Calculated properties

HSE06 ΔSCF on r²SCAN+rVV10 geometries run on fluorinated (-111) face of monoclinic-phase HfO2 carrying 18.3 fluorine atoms per square nanometer, surface Hf atom (bonded to 5 F and 3 O; 2.0 Å below the adsorbate-free surface's top heavy atom) beside intact adsorbed acetylacetone (enol), surface coverage 0.76 nm⁻² (remark: its lab check passed, but had no case like this; the surface is metastable, as it has a lower form; a bond of the surface opens; less sure for a transition metal in a compound) finished: XPS chemical shift of Hf 4f7/2 from the substrate component = 0.95 eV